Computed values

## sapphire (Al2O3), C-Si pair (CO–SiAl), charge +2, spin 1/2, about C1 symmetry, nucleus: Al with 5 O at 1.84 to 1.98 Å and 1 C at 2.09 Å, 2.09 Å from the atom with the most spin
DD-PBE0 on HSE06 geometries results
quadrupole coupling eQVzz/h of ²⁷Al: -3.51 MHz
net spin on the atom (in its Voronoi cell): 0.028 electrons

## wurtzite AlN (space group P63mc), O on N's site next to Ti on Al's site, charge 0, spin 1, about Cs symmetry, nucleus: Al with 4 N at 1.85 to 1.92 Å, 2.98 Å from the atom with the most spin, mean of 2 alike
DD-PBE0 on HSE06 geometries results
quadrupole coupling eQVzz/h of ²⁷Al: 1.94 MHz
net spin on the atom (in its Voronoi cell): 0.013 electrons